Calculated properties

Co4IrPt4 in I4/mmm by r2SCAN => mean atomic volume 13.6 Å3/atom
KTlBr4 in I4mm by r2SCAN+rVV10 => mean atomic volume 34.9 Å3/atom
Mg2BN2Cl in P-6m2 by r2SCAN+rVV10 => crystal density 2.29 g cm⁻³, E_hull (compound itself excluded from the hull) 69 meV per atom, E_coh per atom 4.84 eV per atom [experiment: Mg2BN2Cl (orthorhombic): density = 2.385 g/cm³ (powder, X-ray density)]
PbHg30Be8TcSe40 in P1 by r2SCAN+rVV10 => mean atomic volume 26.1 Å3/atom
Y3Ta12NbO36 in P1 by r2SCANh => ΔH_f -3.22 eV per atom
(20-1)-oriented LiAc2AgO4 surface in P21 by r2SCAN => surface formation energy 0.76 J/m²
gallium monosulfide in R3m by r2SCAN => shear modulus G 17 GPa, elastic modulus 42 GPa
K2TaNbTe4 in P-6m2 by r2SCAN+rVV10 => shear modulus G 33 GPa, elastic modulus 81 GPa
ThWCoSi2 in Cccm by r2SCAN => mean E_vac for a set of vacancies 2.49 eV
(10-10)-oriented Pt3AgSn4 surface in P-3m1 by r2SCAN => work function Φ 4.42 eV
Cs3CuSi4 in P-4m2, nickel dopant on a copper site (Ni_Cu) by the study of a defect (r2SCAN, against HSE06's band edges) => ΔH_f of the defect at E_F = E_VBM + E_g/2 in its most favorable growth limit 1.67 eV
half-Heusler TaPtGa by PBEsol => crystal density 13.75 g cm⁻³, E_hull (compound itself excluded from the hull) -19 meV per atom
Y3Al in Cmcm by r2SCAN => bulk elastic modulus 48 GPa
RbMnZnAs2 in Cccm by the study of a magnetic slab (r2SCAN) => bulk-to-surface increase in magnetic moment Δμ of the most strongly magnetic species 0.00 μB
KNaBiS2 in Pc by r2SCAN+rVV10 => net magnetic moment μ 0.00 μB/atom
Sr2ZnHfO5 in Ima2, ion: Cu, by: interstitial, directions: 1 by r2SCAN (on a learned potential's structures, which DFT didn't relax again where its forces were small, with any size correction from that potential's own relaxations) => interstitial Cu migration barrier along the lowest-energy path 0.77 eV
Hf2Sn in P63/mmc by r2SCAN => shear modulus G 60 GPa, elastic modulus 155 GPa
CaSc7In8HTe16 in P1, without spin polarization by r2SCAN+rVV10 => mean atomic volume 28.9 Å3/atom
CaLu2Hf3N6 in C2/m, neutral nitrogen monovacancy (V_N), N-rich limit by r2SCAN => formation enthalpy 4.57 eV
MgNiMnO4 in Imma by r2SCAN+U => mean atomic volume 10.2 Å3/atom
AcRhSi3 in I4mm by PBEsol => crystal density 7.46 g cm⁻³, total density of states (TDOS) at E_F 0.38 per eV per atom
CdSiSb2 in I-42d by HSE06 => calculated bandgap 0.88 eV
Bi2MgS4 in Fd-3m by r2SCAN+rVV10 => bulk elastic modulus 63 GPa
P15S2 in P-1 by r2SCAN+rVV10 => crystal density 2.54 g cm⁻³, E_hull (compound itself excluded from the hull) 18 meV per atom, E_coh per atom 3.52 eV per atom
TiIrGa5 in P4/mmm by r2SCAN => mean atomic volume 16.2 Å3/atom
Li3NiFeSc3O8 in C2 by r2SCAN+U => shear modulus G 90 GPa, elastic modulus 224 GPa
Zr4Si4As2SeS in Amm2 by r2SCAN => elongation of the Wulff shape 1.11, degree of flatness of the equilibrium particle shape 2.63, fractional area of the dominant set of symmetry-equivalent faces on the Wulff polyhedron 53 %, mean surface energy of the equilibrium morphology 0.65 J/m², ΔE_f (5 nm particle) -0.826 eV per atom, sphericity (Wulff construction) 0.78
(110)-oriented Mg2RhAuSb2 surface in I-42d by r2SCAN => ΔE_ads of undissociated H2 at the r²SCAN level -0.07 eV
ZnGa35N36 in P3m1 by r2SCAN => ΔH_f -0.62 eV per atom
Cu2CdSnSe2S2 in C2 by HSE06 => calculated bandgap 0.95 eV
YNi2Cu3 in Imm2 by PBEsol => crystal density 8.22 g cm⁻³, E_hull (compound itself excluded from the hull) 21 meV per atom, total density of states (TDOS) at E_F 0.33 per eV per atom
In2AlP3 in Imm2, start: r²SCAN, carriers: holes by G₀W₀@r2SCAN => G₀W₀ quasiparticle hole mass in the direction of smallest mass 0.23 mₑ, G0W0 hole effective mass along the heaviest direction 1.66 mₑ, assured valence-band density of states effective mass in the G0W0 approximation 0.62 mₑ, hole complexity factor (G0W0) 1.6, assured N_v*K* for holes from single-shot GW 1.6